DFT results

[r2SCAN] MnBi2Se4, sheet: VBM depth below vacuum = 5.54 eV
[MACE-MPA-0 (machine-learned potential)] anatase-type SnO₂: enthalpy of formation = -1.75 eV/atom; vs measured: SnO2 (cassiterite, P42/mnm): formation enthalpy -581 kJ/mol (298 K)
[rev-vdW-DF2] ordered GeS₀.₁₂₅Se₀.₈₇₅ in Pm, uniaxial strain ∥ [010]: +2.4%: energy relative to the unstrained structure = 1.961 meV/atom, stress along the uniaxial loading direction (positive for tension) = 1.148 GPa
[SevenNet-0 (machine-learned potential)] In₆AsSb₅ in P3m1: volume per atom = 35.4 Å³ per atom